First-principles data

Formula & Space group & Theory & Remark & Mixing enthalpy with respect to Imm2 Ga2AlN2P and Imm2 Ga2AlN2Sb [meV atom⁻¹] \\
\hline
Ga4Al2N4SbP & Cm, no. 8 & N12 & doubtful: the cell and its end members may not have kept one structure & 58.69 \\